DFT results

r2SCAN predicts that trigonal Au3CuSn4 in No. 164 has a cell length a of 4.308 Å and a unit-cell edge length c of 21.73 Å.
vdW-DF-cx gives orthorhombic TiVRuSi2 in No. 26 an electronic DOS in a window of about ±0.4 eV centered on the Fermi energy of 0.859 states/eV per atom.
rSCAN gives a neutral tellurium vacancy (site 4 of 4) in trigonal InSb4Te7 in No. 164 (cell size N_atoms = 36) an electronic DOS in a window of about ±0.4 eV centered on the Fermi energy of 0.272 states/eV per atom.
HSE06 predicts that a neutral palladium vacancy (site 4 of 5) in tetragonal NbPd14Al in No. 123 (32-atom supercell, referenced to the pure elements) (remark: doubtful: it includes the strain energy of another functional's geometry) has a formation energy of 1.2 eV.
HSE06 predicts that antimony replacing sulfur (site 2 of 2) in 4H-ZnS (substituted fraction x = 1/16) has a theoretical E_gap (HOMO-LUMO) of 0.000 eV.
SevenNet-l3i5 (machine-learned potential) predicts that the (100) face of tetragonal KNaNbOF5 in No. 129 (11.9 Å thick) has a surface energy σ of 0.3 J/m².
PBEsol predicts that Te substituting for S (site 2 of 3) in a sheet of HfPt2S3Se3 (1 in 9) has an EA of 4.6 eV.
r2SCAN gives antimony replacing selenium (site 2 of 6) in monoclinic BiAs3Se6 in No. 11 (substituted fraction x = 1/24) a substitutional energy of 1.2 eV.
LDA gives a neutral gallium vacancy (site 1 of 3) in orthorhombic Ga5AlN6 in No. 21 (cell size N_atoms = 24) (remark: doubtful: the cell, or its vacuum, may be too small for this result) a net spin magnetic moment per cell of 0.500 μ_B and a maximum spin magnetic moment on a single atom of 0.167 μ_B.
r2SCAN gives a (110) film of Sc2RuIr (about 9 Å thick, with Pt for the outermost Ir) a work function of 4.2 eV.
r2SCAN predicts that W substituting for Ta in TaNbMoP3 in P3m1 (1 in 4) has a substitutional energy of 1.0 eV.
BLYP predicts that the (100) face of orthorhombic V5Ge in No. 65 (10.3 Å thick) (remark: doubtful: it includes the strain energy of another functional's geometry) has a surface energy σ of 1.9 J/m².
vdW-DF-C09 predicts that monoclinic CoAg3Cu2 in No. 12 has a magnetic moment of 0.3 μB per atom.
r2SCAN predicts that a neutral tungsten vacancy (next to 2 Mo and 6 Ta) in orthorhombic Ta5W6Mo in No. 71 (24-atom supercell, referenced to the pure elements) has a formation energy of 3.6 eV.
MS-B86bl gives a neutral scandium-on-bismuth antisite in tetragonal Sc2Ti2BiSb in No. 107 (cell size N_atoms = 30) an electronic DOS in a window of about ±0.4 eV centered on the Fermi energy of 1.098 states/eV per atom.
r2SCAN+rVV10 gives a 2D sheet of rhombohedral MnC2O6 in No. 148 (2-layer-thick film) an energy of cleavage of 0.3 J/m².